Formula, Space group, Case, Method, Remark, Result
tetragonal AlZn2Sc2(100), P4/mbm, t_film = 6.7 Å, SG4, -, E_vac − E_F 3.20 eV
triclinic VOF2, P1, "substitutional gallium impurity at the vanadium site (site 4 of 4), on 1 of 12 sublattice sites", DFT-PBEsol, -, total spin magnetic moment of the cell 10 μ_B; largest local spin magnetic moment μ_spin 1.160 μ_B
YTaGe, P4/nmm, -, DFT-r2SCAN, -, cell parameter a 4.028 Å; cell parameter along the c axis 7.793 Å
AuAl8, I4/mmm, "(100) surface, 8.5 Å film", DFT-PBEsol, doubtful, density of states N(E) averaged over approximately E_F ± 0.2 eV 0.394 states/eV per atom
monoclinic Y5LaAs6, C2/m, -, SevenNet-0 (machine-learned potential), -, bulk modulus 71 GPa
tetragonal PtS, P4_2/m, "substitutional molybdenum impurity at the platinum site (site 3 of 3), on 1 of 16 sublattice sites", rVV10, doubtful: it includes the strain energy of another functional's geometry, substitutional energy 1.32 eV
tetragonal Ca5Ba4, I4/mmm, "substitutional yttrium impurity at the barium site, on 1 of 12 sublattice sites", DFT-PBEsol, -, substitutional energy 0.68 eV
monoclinic ordered Ge0.5Si0.5O2(001), P2_1/c, t_film = 9.4 Å, DFT-r2SCAN, -, average nearest-neighbor distance 1.723 Å; z_max − z_min of the slab's atomic positions 8.767 Å; shortest interatomic distance d_min 1.627 Å
ScZrRuCo, F-43m, "(110) surface, 4.5 Å film", PBEsol+DMFT, -, maximum PM-phase persistent d-shell moment 0.240 μ_B; largest unscreened (instantaneous) d-shell local moment 1.470 μ_B; ratio of the quasiparticle effective mass to the band mass 1.186
PdLa3, -, "film, in (100) orientation,, ≈7 Å thick, La → Y substitution at the outermost La sites", DFT-HSE06, -, E_vac − E_F 2.96 eV
tetragonal PtV2Si2(100), P4/mbm, t_film = 9.3 Å, DFT-r2SCAN, -, surface energy 2.34 J/m²
MgCdS2, P3m1, "neutral Mg vacancy (site 1 of 3), 48-atom cell, from the pure elements", PBEsol+D3, doubtful: it includes the strain energy of another functional's geometry, formation enthalpy 6.14 eV